(11-20) CoIr surface [P-6m2], 7.9 Å film by DFT-LDA (remark: doubtful: it includes the strain energy of another functional's geometry) -> surface formation energy 3.3 J m⁻²
La6Ru2Zn [C2/m], (010) surface, 10.5 Å film by r²SCAN -> surface formation energy 0.8 J m⁻²
(10-10) Ir2Ti3Ge3 surface [P-62m], 18.3 Å film by MACE-MPA-0 (machine-learned potential) -> surface formation energy 2.0 J m⁻²
(100) Sc2SbSe surface [Pnma], 16.9 Å film by r²SCAN -> surface formation energy 1.2 J m⁻²